{"formula": "TiZrSiGe", "sg": "Pmm2", "xc": "GGA-PBEsol", "ΔE_f [eV atom⁻¹]": -0.61}
{"formula": "HfAl2CaO6", "sg": "Imm2", "xc": "SevenNet-l3i5 (machine-learned potential)", "ΔE_f [eV atom⁻¹]": -3.11}
{"formula": "LaPdIn2", "sg": "Cmmm", "xc": "revPBE", "ΔE_f [eV atom⁻¹]": -0.60}
{"formula": "PtMoSeTe3", "sg": "P3m1", "xc": "r2SCAN meta-GGA", "remark": "doubtful: it includes the strain energy of another functional's geometry", "ΔE_f [eV atom⁻¹]": -0.15}